At the DD-RSH-CAM level, vanadium incorporated on the Ga sublattice in AgGaSiSe4 (I-4, No. 82) shows a (0/-) defect level above the top of the valence band of 1.63 eV and a (0/-) defect level below the bottom of the conduction band of 1.46 eV.